Q: What does transition-state theory on ωB97M-V//r2SCAN+rVV10 give for the reaction [C4H7O2]* + HfCp(NMe2)3 → NMe2* + [C4H7O2]Hf(C5H5)(NMe2)2* (HfCp(NMe2)3 = (cyclopentadienyl)tris(dimethylamido)hafnium) at a full inhibitor layer of butanoic acid (bound by nPrCOOH + OH* → C4H7O2* + H2O; 5.0 per nm²), less one molecule per cell, on amorphous HfO2 with 6.7×10¹⁴ OH/cm² (1.19 nm² cell, gas at 10 Pa) (remark: not checked against measurements; from a constrained structure, not a true saddle; one patch of a glass that a learned potential made; the final products' energy is unknown; with estimated vibrations)?
A: The log10(r_net / s⁻¹) per site at 150 °C, competing reactions neglected is -40.1, the log10(r_net / s⁻¹) per site at 250 °C, competing reactions neglected is -33.4 and the log10(r_net / s⁻¹) per site at 350 °C, competing reactions neglected is -28.7.

Q: What does transition-state theory on optB88-vdW//r2SCAN+rVV10 give for the reaction [C6H5S]* + MoO2Cl2 → Cl* + [C6H5S]MoO2Cl at a full inhibitor layer of benzenethiol (bound by PhSH + OH* → C6H5S* + H2O; 2.7 per nm²) on amorphous Al2O3 with 7.2×10¹⁴ OH/cm² (1.11 nm² cell, gas at 10 Pa) (remark: not checked against measurements; from a constrained structure, not a true saddle; one patch of a glass that a learned potential made; the slab has a lower form; with estimated vibrations)?
A: The log10(r_net / s⁻¹) per site at 250 °C, competing reactions neglected is 4.2, the log10(r_net / s⁻¹) per site at 400 °C, competing reactions neglected is 4.2 and the log10(r_net / s⁻¹) per site at 550 °C, competing reactions neglected is 4.1.